When the (110) surface of TaVWSi6 (space group I4mm) (6.8 Å film) is calculated with BLYP (remark: doubtful: it includes the strain energy of another functional's geometry), the surface energy γ is 1.54 J/m^2. We ran PET-MAD-S 1.6 (machine-learned potential) on the (100) surface of TaWMo (space group Fmm2) (6.3 Å film) and found that its surface energy γ is 3.59 J/m^2. When an orthorhombic AsGaNiPd(0 1 0) slab (space group #31) (5.6 Å thick) is calculated with PET-MAD-S 1.6 (machine-learned potential), the surface energy γ is 1.25 J/m^2. We ran r²SCAN+rVV10 on the (001) surface of B11 ZrAg (space group P4/nmm) (13.1 Å film) and found that its surface energy γ is 2.68 J/m^2. When a monoclinic Mg3O5Zn2(1 0 0) slab (space group #12) (4.3 Å thick) is calculated with rigid-ion Morse (force field), the surface energy γ is 2.91 J/m^2. We ran RPBE on an orthorhombic AlAs3GaIn(0 1 0) slab (space group #44) (8.3 Å thick) (remark: doubtful: it includes the strain energy of another functional's geometry) and found that its surface energy γ is 0.44 J/m^2. When a monoclinic HfO4Zr(0 1 0) slab (space group #7) (10.5 Å thick) is calculated with DFT (PBE) (remark: doubtful: it includes the strain energy of another functional's geometry), the surface energy γ is 1.11 J/m^2. We ran DFT (PBE) on an orthorhombic MgO3Zn2(0 1 0) slab (space group #44) (14.7 Å thick) and found that its surface energy γ is 0.92 J/m^2.